Computed values

compound, symmetry, theory, result, measured
Cu4P, I-42m, DFT-r2SCAN, volume 12.8 Å³/atom, -
La4SbAsS2, P2/m, r2SCAN+rVV10, states at the Fermi level per eV per atom of its element (S 3p) 0.048, -
Cs3Tm3PuS8, R-3m, r2SCAN+rVV10 shifted to the HSE06 gap, refractive index at 589 nm (across c) 2.50; refractive index at 589 nm (along c) 2.14, -
SrMg6In2, P4/mmm, DFT-r2SCAN, colour CIELAB (L*) 89; colour CIELAB (a*) 1; colour CIELAB (b*) 1; colour CIELAB (C*) 2, -
CsNaPb2Cl6, R3, r2SCAN shifted to the HSE06 gap+SOC, refractive index at long wavelengths 1.93; electronic permittivity 3.71; refractive index at 589 nm 2.03; birefringence at long wavelengths 0.007; birefringence at 589 nm 0.013; Abbe number 10, -
ThAgSn, P63/mmc, DFT-r2SCAN, field gradient Vzz (Sn) -3.71 ×10²¹ V/m²; field gradient's asymmetry (Sn) 0.00, -
Ca2Co(BO3)2, C2/m, DFT-HSE06, computed band gap 4.78 eV, -
La2Au4Sn3Ge, P-4m2, DFT-r2SCAN, formation energy -0.64 eV/atom, -
Y2RhSi3, Fmmm, DFT-r2SCAN, absorption of a small sphere in water (400 to 700 nm) 13 μm²/μm³; absorption of a small sphere in water (700 to 1350 nm) 5.7 μm²/μm³, -
LaSc5Rh4, P4/mmm, DFT-r2SCAN, "electrons per atom (filled shells, La 5d) 2.7; band centre from the Fermi level (filled shells, La 5d) -1.06 eV; electrons per atom (filled shells, La 4f) 0.1; band centre from the Fermi level (filled shells, La 4f) -0.59 eV; electrons per atom (filled shells, Sc 3d) 1.7; band centre from the Fermi level (filled shells, Sc 3d) -2.41 eV", -
La6GeAs3S2, C2/m, r2SCAN+rVV10, states at the Fermi level per eV per atom of its element (La 5d) 0.30; states at the Fermi level per eV per atom of its element (La 4f) 0.047; states at the Fermi level per eV per atom of its element (Ge 4s) 0.001; states at the Fermi level per eV per atom of its element (Ge 4p) 0.23; states at the Fermi level per eV per atom of its element (As 4s) 0.001; states at the Fermi level per eV per atom of its element (As 4p) 0.068, -
Cu3In3Ta2S8, C2, DFT-r2SCAN, electron mass (along b) 1.4 m_e; electron mass (at 8° from the normal to the bc plane) 3.5 m_e; electron mass (at 8° from c) 8.1 m_e, -
Y12Ni6Si, Im-3, DFT-r2SCAN, log moment slope with log volume 8.51; hydrostatic bulk modulus 60.5 GPa, -
Sr4CaAu5, P4/mmm, DFT-r2SCAN, interband ε2 (3 eV) 7.9; interband ε2 (5 eV) 4.5, -
Cd2Ge7O16, P-4b2, DFT-r2SCAN, shear modulus 41.7 GPa; Young's modulus 113 GPa; Poisson ratio 0.36; density 5.54 g/cm³; hydrostatic bulk modulus 131 GPa; universal anisotropy index 0.66, density = 5.6 g/cm³
MgFeF4, P-1, DFT-HSE06, computed least direct gap 4.00 eV, -